According to r²SCAN, the recoil ejection of NH from the surface of β-Si3N4(0001) with 6.0 F and 6.0 NH per nm² (kick 50° from the outward normal at a random open azimuth to the group NH as a whole, which has 2 N-Si bonds to the surface and whose N lies 1.32 Å below the highest atom, 1.50 nm² cell at 0 K) has a mean length of its N-Si bonds to the surface (before the kick) of 1.70 Å, a N-H bond length within the group (before the kick) of 1.02 Å, a total Bader charge of the group (before the kick) of -1.51 e, a Bader charge of the kicked N (before the kick) of -1.98 e and a mean Bader charge of the Si bonded to it (before the kick) of 3.10 e.